First-principles data

compound & symmetry & system & functional & result \\
\hline
bismuth platinate (Bi$_2$Pt$_2$O$_7$) & #227 & - & DFT-HSE06 & calculated smallest direct gap 2.26 eV \\
Ni$_5$Pt$_3$ & #71 & - & DFT-r2SCAN & average volume per atom 12.5 Å^3/atom \\
CaLaLuO$_2$F$_4$ & #156 & - & DFT-r2SCAN & crystal density 6.11 g cm⁻³; signed distance to the hull of all other phases (positive above) 40 meV/atom; cohesion energy 6.31 eV/atom \\
NiCu$_{17}$P$_9$ & #119 & (1 0 0)-oriented surface, spin polarisation off & DFT-r2SCAN & surface energy γ 1.02 J m-2 \\